{"formula": "MgSiO3 glass", "case": "one Ar atom, at one cell's bottleneck, in a ring of 2 Mg, 4 Si and 6 O atoms, centred 1.75 Å from the nearest atom of the undisturbed glass, closest contact Ar to O 2.41 Å, at the transition state", "xc": "r2SCAN+rVV10", "remark": "a learned potential made the glass", "Bader effective charge of argon [e]": -0.04, "maximum displacement d_max of any glass atom [angstrom]": 0.66, "strain energy E_strain of the host glass [eV]": 1.60}
{"formula": "HfAl2O5 glass", "case": "one Ar atom, at one cell's lowest site, centred 2.03 Å from the nearest atom of the undisturbed glass, closest contact Ar to O 2.67 Å, at rest", "xc": "r2SCAN+rVV10", "remark": "a learned potential made the glass; bonds of the glass change", "Bader effective charge of argon [e]": -0.05, "maximum displacement d_max of any glass atom [angstrom]": 1.94, "strain energy E_strain of the host glass [eV]": 0.42, "strain energy still stored in the matrix after removal of the gas species [eV]": 0.11}